Q: What does r²SCAN shifted to the HSE06 gap give for Sr7H12Cl2 [P-6]?
A: The ordinary refractive index at 589 nm is 1.92 and the refractive index along the c axis at 589 nm is 1.90.

Task: estimate the r²SCAN shifted to the HSE06 gap result for K3Sr2RhO6 [C2/m].
Answer: RI at 589 nm (along b) 0.93, index of refraction at 589 nm along a principal axis tilted 3° from a 1.81 and refractive index n for 589 nm light polarised almost normal to the a–b plane 2.32